Calculated properties

Formula, Symmetry, System, Theory, Result
hexagonal Ti3Co2Cu3, "P-62m, #189", "silver on the copper site, 1 in 9", DFT (PBEsol), density of states within about 0.4 eV of the Fermi energy 0.706 states/eV per atom
rhombohedral Ba2LaTaO6, "R-3, #148", "rhenium on the tantalum site, 1 in 4", r2SCAN meta-GGA, cell spin magnetic moment 2 μB
rhombohedral Ti5Al2C2N, "R-3m, #166", "hafnium on the titanium site (next to 3 C), 1 in 20", r²SCAN+SOC, density of states within about 0.4 eV of the Fermi energy 0.371 states/eV per atom
monoclinic BaBi2O4, "C2/m, #12", "2D slab, 2 layers", r²SCAN+D3(BJ), VBM depth below vacuum 4.87 eV